DFT results

Formula	Symmetry	Case	Functional	Result	lab value
hcp Al	P63/mmc	(0001) surface, 7.0 Å film	EAM (force field)	surface energy γ 0.84 J/m²	Al (Fm-3m): mean surface energy 0.98 J/m² (crystal-vapor)
SnSiO₄	Pc, monoclinic	(010) surface, thickness t = 5.3 Å	DFT-r2SCAN	conduction band minimum below the vacuum level 5.36 eV	-
TaNbAl₆	C2/m, monoclinic	substitutional germanium on the aluminum site (next to 8 Al, 1 Nb and 3 Ta), site fraction 1/18	DFT-PBEsol	density of states N(E) averaged over approximately EF ± 0.4 eV 0.208 states/eV per atom	-
HfTaS₂Te₂	P2/m, monoclinic	freestanding sheet, 1 monolayer	rev-vdW-DF2	E_form -0.90 eV atom⁻¹	-
HfC	-	film with its surfaces parallel to the (110) planes, approx. thickness 10 Å, S instead of the outermost C	RPBE	work function φ 3.39 eV	-
Pb₂MoWO₈	I4̄, tetragonal	-	DFT-PBE	E_form -1.89 eV atom⁻¹	-
Ga3PAsSb	Cm	-	PET-OMAD-S (machine-learned potential)	V/N 23.5 Å³ per atom	-
β-Sn3N4	P63/m	B substituting for Sn, 1 in 12	DFT-r2SCAN	calculated energy separation between the highest filled and lowest empty states 0.000 eV	-